formula, method, result
perovskite praseodymium gallate, r2SCAN, single-crystal elastic constant C44 107 GPa; single-crystal elastic constant C55 78.0 GPa; single-crystal elastic constant C66 111 GPa
α-cadmium uranate, r2SCAN shifted to the HSE06 gap, n(0) 2.38; ε_inf 5.66; optical constant n at 589 nm 2.50; long-wavelength refractive-index anisotropy 0.022; birefringence at a wavelength of 589 nm 0.024; Abbe no. 14